Simulation summary

DFT-HSE06 predicts that LaRuGeSi (P21/m) has a bulk modulus B of 123 GPa. PET-OMAD-S (machine-learned potential) gives CaCu6Ge2 (P4/mmm, no. 123) a V/N of 14 Å3/atom. DFT-r2SCAN predicts that Nb6GaPb (Pm-3) has a ρ of 9.535 g/cm3, an average distance from each atom to its closest neighbor of 2.630 Å, a lattice constant a of 5.257 Å and an average distance from the Pb site to its 12 nearest neighbors of 2.962 Å. GW (G0W0@HSE06) gives InB3N2P2 (Pmm2) (+3% biaxial strain in the (010) plane, other dimensions held) an optical absorption threshold at 10 per micron of 1.254 eV, a reflectance (589 nm) of 32.99 %, a refractive index at 589 nm of 3.133, an extinction coefficient k at 589 nm of 1.273, a refractive index at 193 nm of 2.158 and an extinction coefficient k at 193 nm of 0.705. DFT-HSE06 gives Al4B2N2As3P (P1) (at 10 GPa) a calculated Eg (direct) of 0.749 eV and a median optical transition energy of 6.238 eV. DFT (LDA) gives Mg2MnCl6 (C2/m, no. 12) (spins antiparallel between neighbouring (001) planes) a maximum atom-resolved spin moment of 4.575 Bohr magnetons. mTASK gives CeHI2 (R3m, no. 160) a magnetic moment per atom of 0.2 Bohr magnetons per atom. DFT-r2SCAN predicts that low-temperature monoclinic barium bismuthate (P21/c, no. 14) (ε_biax = +1% in the (001) plane) has a d_max from Bi to its first coordination shell of 2.325 Å and a perpendicular strain ε⊥ along the (001) normal of -0.701 %. DFT-PBEsol predicts that KVSe2 (P63/mmc, no. 194) has a ΔHf of -0.9 eV/atom. DFT-PBEsol gives LaCdIn2Al4 (P4/mmm) (+3% uniaxial strain along [110]) a V/N of 23 Å3/atom. SCAN predicts that SrCaFeH6 (F-43m) has an effective mass of electrons of 1.20 m_e. PET-OMat-S (machine-learned potential) predicts that ordered In0.4Ga0.6N (Cm, no. 8) (remark: without LO-TO splitting) has a highest optical phonon frequency at Γ of 628 cm-1. DFT-PBEsol gives Hf2ZrTiO8 (Pm) an effective mass of electrons of 1.25 m_e. DFT-PBEsol gives Cd2Zn2SSe3 (R3m, no. 160) a hole conductivity effective mass (directional harmonic mean) of 0.206 m_e. PET-OMat-S (machine-learned potential) gives μ-Nb7Ni6 (under 10 GPa) a V/N of 14 Å3/atom. DFT-HSE06 predicts that V2GaSi (P63/mmc, no. 194) has a bulk modulus B of 141 GPa.